Calculated properties

H2PO4⁻-assisted Si–O hydrolysis step in the aqueous etching of SiO2 (modeled by the SiF3-OSi(OH)3 cluster), 1 M etchant, 3 more waters treated explicitly, associative channel, distinct from the lowest-lying path found
functional: LC-ωPBE-D3(BJ)/SMD//B3LYP-D4
remark: this method missed its lab check; the vibrations don't confirm a saddle
Gibbs energy of activation at 25 °C taken as the largest increase from the reactants or any preceding minimum: 49.5 kJ/mol